formula, symmetry, case, theory, result
Ag₂Sc₂TeSe₃, Fmm2, -, MACE-MPA-0 (machine-learned potential), average volume per atom 30.1 Å³ per atom
HfZr2TiN4, Pmm2, +2% uniaxial strain along [100], PBE, DOS within ~0.2 eV of EF 0.290 states/eV per atom; strain energy 5.658 meV atom⁻¹; σ_uniaxial (tensile > 0) 7.970 GPa
Li₂TaNbO₆, R3, "ε_biax = +2.25% in the (0001) plane, all other strains zero", PBE, directional harmonic mean hole mass ⟨1/mh*⟩⁻¹ 2.012 m₀; strain energy 7.290 meV atom⁻¹; mean in-plane stress (negative in compression) 4.902 GPa
Co₃Pd₃In₂Sb₂, Pmm2, -, PBEsol, DOS within ~0.2 eV of EF 0.773 states/eV per atom; spin polarization near EF -31.43 %; highest spin moment of any atom 1.141 Bohr magnetons